First-principles data

Q: What does DFT-PBEsol give for a (001) thin film of Sb1 Sc1 (about 12 Å thick, with Al for the outermost Sc)?
A: The electronic DOS in a window of about ±0.2 eV centered on the Fermi energy is 0.425 states/eV per atom.